As measured, unstrained MnTiO3 (trigonal, R-3) has an ordered moment of 4.55 μB (for Mn, 4.2 K).
Q: What does DFT-r2SCAN give for pyrophanite (MnTiO3) (space group R-3) (on the lattice of ZnTiO3)?
A: The largest on-site spin moment is 4.419 μB.

Task: estimate the DFT-PBEsol result for Ni3Ag3In2 (space group Pm).
Answer: calculated bandgap 0.0 eV

Task: estimate the BLYP+D3(BJ) result for SiS2-type BeI2 (+1.6% uniaxial strain along [001], other dimensions held) (remark: doubtful: a control may not isolate what it is meant to, or may not be quite as described).
Answer: calculated direct band gap 4.258 eV

Task: estimate the DFT-r2SCAN result for Cs2YAgF6 (space group Fm-3m) (+4.5% biaxial strain in the (110) plane, other dimensions held).
Answer: electron effective mass 0.60 m_0

Task: estimate the DFT-PBE result for YBiGaN3 (space group P3m1).
Answer: calculated bandgap 0.5 eV

Task: estimate the DFT-PBE result for Co2ZrSnH6 (space group Amm2) (spins alternating (100) planes).
Answer: average volume per atom 9 A^3/atom

Task: estimate the DFT-PBEsol result for Y2MnCoO6 (space group P-6m2) (-2% biaxial strain in the (11-20) plane) (remark: not the ground state).
Answer: c 11.05 Å

Task: estimate the DFT-PBEsol result for RbCs4I3Br2 (space group P4/mmm).
Answer: reciprocal of the direction-averaged inverse hole effective mass 1.108 m_0

Q: What does DFT-PBEsol give for MnP-type PtGe (space group Pnma) (+1.6% biaxial strain in the (001) plane, other dimensions held)?
A: The density of electronic states g(E) within roughly 0.2 eV on either side of the Fermi level is 0.250 states/eV per atom, the energy relative to the unstrained structure is 8.972 meV/atom and the direction-averaged in-plane stress σip (positive for tension) is 5.541 GPa.

Q: What does r2SCAN+rVV10 give for MoVSe4 (space group Cmmm)?
A: The calculated bandgap is 0.0 eV.

Task: estimate the DFT-PBEsol result for InGa2AlO6 (space group Cm) (+1.5% biaxial strain in the (001) plane).
Answer: lattice parameter a 12.70 Å, b-axis lattice constant 3.159 Å, c 5.824 Å, density 5.499 g/cm3, mean distance to the closest neighbouring atom 1.863 Å and smallest first-neighbour distance of indium 2.091 Å

Q: What does mBJ give for In2GaP3 (space group Imm2)?
A: The calculated bandgap is 1.8 eV.